Task: estimate the DFT (LDA) result for ScSbSe2Te (P2/m).
Answer: calculated band-gap energy 0.19 eV

Measurements on Mg2GeO4 (spinel, Fd-3m) find an optical gap of 5.1 eV (film, spectroscopic ellipsometry).
Q: What does HSE06@PBE give for gamma-Mg2GeO4 (+2% biaxial strain in the (110) plane, other dimensions held)?
A: The calculated band-gap energy is 4.73 eV.

Q: What does rev-vdW-DF2 give for h-BN (P63/mmc) (+1.5% biaxial strain in the (0001) plane)?
A: The lattice strain Δd/d0 of the (0001) planes is 0.235 %.

Task: estimate the DFT (PBEsol) result for ordered CuInS1.5Se0.5 (C2, No. 5) (+0.5% uniaxial strain along [010]) (remark: without LO-TO splitting).
Answer: highest optical phonon frequency at Γ 310 1/cm

Experiment gives SiC (phase not stated) a formation enthalpy of -65.3 kJ/mol, or -0.338 eV/atom (298 K, marked uncertain).
Q: What does PBE+D4 give for SiC (Cm, No. 8)?
A: The formation energy from the elements is 0.58 eV atom⁻¹.

Q: What does DFT (LDA) give for GaIn2AsSb2 (P3m1, No. 156)?
A: The formation energy from the elements is -0.13 eV atom⁻¹.

Task: estimate the DFT (LDA) result for the hafnium tin oxide HfSn3O8 (P2/m, No. 10).
Answer: formation energy from the elements -2.55 eV atom⁻¹

Task: estimate the MACE-MPA-0 (machine-learned potential) result for TaNb3P4 (C2/m).
Answer: mean atomic volume 16.3 Å³/atom